DFT results

| compound | symmetry | functional | remark | result |
|---|---|---|---|---|
| monoclinic Bi1 Ca2 O6 Sb1 | P21/m | r2SCAN | - | CBM effective mass 0.61 m_e |
| monoclinic Li3 Pm2 Se6 Tb1 | C2/m | r2SCAN | - | hole effective mass perpendicular to the ab plane 0.34 m_e; hole effective mass along b 1.9 m_e; hole mass along the a-axis 1.9 m_e |
| monoclinic Nb2 O12 P3 | C2/c | r2SCAN | metallic, and in good metals electrons carry most of the heat | K/μ 2.45; longitudinal wave speed cL 6.40 km s⁻¹; transverse elastic wave velocity vt 3.29 km s⁻¹; Debye-averaged speed of sound 3.68 km s⁻¹; TD 450 K; minimal lattice thermal conductivity (k_min) 1.2 W/(m K) |
| BaAg2In2 | I4/mmm | r2SCAN | - | unscreened Drude plasma frequency ħω_p 5.35 eV; smallest principal value of unscreened ħω_p 3.82 eV; lowest plasmon energy ħω_pl 9.52 eV; plasmonic quality factor −ε1/ε2 at 633 nm 1.4; solar absorptance αs (opaque) 30 %; daylight transmission at 10 nm thickness 42 % |
| Li4Tm3ScSe8 | R-3m | r2SCAN shifted to the HSE06 gap | - | long-wavelength index of refraction 2.50; optical dielectric constant 6.24; 589 nm refractive index 2.68; Δn (long-wavelength limit) 0.125; birefringence at a wavelength of 589 nm 0.183; direct absorption edge (α = 1 μm⁻¹) 2.89 eV |
| monoclinic Hf1 Mn1 Na2 Te4 | P2/m | r2SCAN+rVV10 | - | first-neighbor distance r(Hf–Te) 2.89 Å; first-neighbor distance r(Mn–Te) 2.89 Å; first-neighbor distance r(Na–Te) 3.14 Å |
| monoclinic Ga2 Mg2 Zn3 | C2/m | r2SCAN | - | stiffness coefficient c46 -0.9 GPa |
| monoclinic Au1 Ge1 Y2 | P21/m | r2SCAN | - | mean Y Bader volume 16.4 Å3; mean Au Bader volume 31.9 Å3; mean Ge Bader volume 30.3 Å3 |